Simulation summary

## the reaction NH* → H* + N* on Mo(110) precovered with 7.1 NH per nm², 1.12 nm² cell
RPBE//rev-vdW-DF2 results
remark: the layer has a lower arrangement that the search missed; the layer rearranges into a higher form than its reference, and a lower one may exist; the search may have missed a lower arrangement of the layer
E_a,rev (from separately adsorbed products): 1.39 eV
transition-state energy relative to that on the clean surface, both referenced to the gas phase: 0.51 eV

## the reaction Ru(acac)2(CO)2* → Ru(CH3C(O)CHC(CH2)O)(acac)(CO)2* + H* on Ru(0001) precovered with 15.7 Si per nm², 1.59 nm² cell, acac: acetylacetonate
optB88-vdW//rev-vdW-DF2 results
remark: the same calculation in rev-vdW-DF2 missed its lab check on clean surfaces' barriers; an adsorbed state may be short-lived; the search may have missed a lower arrangement of the layer; the barrier may be too low, as DFT didn't follow the whole path
E_a,rev (from separately adsorbed products): 2.77 eV

## reaction Al(N(CH3)3)* → Al* + N(CH3)3* on Rh(111) precovered with 9.9 AlCl per nm², surface cell area 1.01 nm²
r2SCAN+rVV10//rev-vdW-DF2 results
remark: the same calculation in rev-vdW-DF2 missed its lab check on clean surfaces' barriers; the layer rearranges into a higher form than its reference, and a lower one may exist; the saddle has no imaginary mode on a rigid slab; the surface itself rearranges; the slab's lower magnetic state isn't used
E_a,rev (from separately adsorbed products): 1.10 eV

## dissociation of adsorbed HCl into adsorbed Cl and H on the Si-terminated (112) surface of tetragonal MoSi2 at an initial oxygen coverage of 14.5 atoms/nm², surface cell area 1.24 nm²
rev-vdW-DF2 results
remark: this method missed its lab check on clean surfaces' barriers; the surface itself rearranges; the layer rearranges into a higher form than its reference, and a lower one may exist; the layer has a lower arrangement that the search missed; may include a further rebuilding of the surface
E_a,rev (from separately adsorbed products): 1.98 eV